Simulation summary

| Compound | Case | Functional | Remark | Result |
|---|---|---|---|---|
| α-cristobalite SiO2(101) with 4.9 single silanols per nm² | band of the symmetric Si-C stretch of CH3 bonded to Si (mixed with the symmetric Si-O stretch of O bonded to two Si; one mode per cell) at the reacting site before the step O-SiMe3* + [AlMe2(OiPr)]2 → O-Al2Me3(OiPr)2* + SiMe4 (earlier: SiMe3(NMe2) binds at O-H and loses NMe2 as HNMe2), 1.6 nm² cell | rev-vdW-DF2 | such values missed their lab check in r2SCAN+rVV10; less sure, as it couples to atoms that were held | harmonic wavenumber 579 cm-1 |
| H-terminated Si(100)-(2×1) (one H per dimer atom) | band of the symmetric Si-O stretch of O bonded to C and Si (the higher in wavenumber of 2 such; one mode per cell) at the reacting site after the step Si-H* + SiPh(OMe)3 → Si-SiPh(OMe)2* + MeOH, simulation cell of 1.2 nm² | PBEsol | the product may have lower forms | harmonic wavenumber 730 cm-1 |
| NH2/NH-terminated β-Si3N4(0001) (6.0 NH2 nm⁻², 6.0 NH nm⁻²) | band of the wag of NH2 bonded to Hf and Si (mixed with the twist of NH2 bonded to Hf and Si; the highest in wavenumber of 3 such; one mode per cell) at the reacting site after the step N-H* + HfCl4 → N-HfCl3* + HCl, simulation cell of 1.5 nm² | rev-vdW-DF2 | such values missed their lab check in r2SCAN+rVV10; the product may have lower forms | harmonic wavenumber 924 cm-1 |
| amorphous InGaZnO4 surface model (OH coverage = 6.9 nm⁻²) | band of the Ga-O stretch of OH bonded to two Ga (mixed with the In-O stretch of OH bonded to Ga and In; the lower in wavenumber of 2 such; one mode per cell) at the reacting site after the step O-GaMe2* + H2O → O-GaMe(OH)* + CH4 (earlier: GaMe3 binds at O-H and loses Me as CH4), simulation cell of 1.2 nm² | r²SCAN+rVV10 | such values missed their lab check in r2SCAN+rVV10; one small patch, and a learned potential made the glass; the product may have lower forms; less sure, as it couples to atoms that were held | harmonic wavenumber 426 cm-1; harmonic wavenumber with D in place of H 403 cm-1 |
| hydroxyl-covered monoclinic HfO2(001) with 7.6 bridged OH groups per nm² | band of the O-H stretch of OH bonded to three Hf (one mode per cell) at the reacting site before the step O-H* + O-HfCl3* → (O)2HfCl2* + HCl (earlier: HfCl4 binds at O-H and loses Cl as HCl; one surface proton had also moved), simulation cell of 1.1 nm² | rev-vdW-DF2 | such values missed their lab check in r2SCAN+rVV10 | harmonic wavenumber 3585 cm-1 |